When YLiSeTe [R3m, no. 160] is calculated with DFT-r2SCAN, the formation enthalpy is -1.75 eV/atom.
We ran HISS on CuIr3 [P4/mmm, no. 123] and found that its bulk modulus B is 309 GPa.
We ran DFT-PBEsol on AlGaSb2 [Pmm2, no. 25] and found that its bulk modulus B is 53 GPa.
We ran DFT-r2SCAN on IrY3Mg3Si2 [P-62m, no. 189] and found that its mean atomic volume is 21.2 Å³ per atom.
When TaMo2TiSi4 [Pmm2, no. 25] is calculated with MS2 (remark: doubtful: it includes the strain energy of another functional's geometry), the formation enthalpy is -0.22 eV/atom.
We ran DFT-HSE06 on SnCoLi2O4 [P2/m, no. 10] and found that its volumetric mass density is 5.362 g cm⁻³, its mean NN distance is 2.087 Å, its a-axis length is 5.197 Å, its lattice parameter b is 3.056 Å, its lattice parameter c is 5.301 Å and its ∠(a, c) of the conventional cell is 109.9 deg.
We ran DFT-HSE06 on Ta4Ba5O15 [P-3m1, no. 164] (-1.6% uniaxial strain along [1-100]) (remark: without LO-TO splitting) and found that its highest optical phonon frequency at Γ is 884 cm⁻¹.
When ZrSc4Mg [P4/mmm, no. 123] is calculated with DFT-r2SCAN, the DOS near EF (about ±0.2 eV) is 1.389 states/eV per atom, the isotropically averaged Drude plasma energy is 3.124 eV, the intraband plasma frequency ωp (E ∥ ab) is 3.500 eV, the c-axis unscreened plasma energy is 2.185 eV, the (ρλ)_avg over directions is 13.98 10⁻¹⁶ Ω m² and the basal-plane ρλ is 11.32 10⁻¹⁶ Ω m².
We ran DFT-PBEsol on SnCoFeSi3 [C2, no. 5] and found that its longitudinal sound speed in the polycrystalline material is 6.641 km/s, its transverse sound velocity vt of the polycrystalline aggregate is 3.689 km/s and its elastic Debye temperature θD is 515.5 K.
We ran CHGNet 0.3.0 (machine-learned potential) on NiCo3AgNb [R3m, no. 160] and found that its mean atomic volume is 12.9 Å³ per atom.
We ran DFT-HSE06 on CoNiO2 [R-3m, no. 166] (+1.2% biaxial strain in the (0001) plane) and found that its DOS near EF (about ±0.2 eV) is 0.086 states/eV per atom, its E_strain is 3.177 meV atom⁻¹ and its direction-averaged in-plane stress σip (positive for tension) is 4.448 GPa.
When Zn4MgSe3Te2 [Cm, no. 8] (+2% biaxial strain in the (001) plane, other dimensions held) is calculated with DFT-PBEsol (remark: doubtful), the static relative permittivity is 10.8.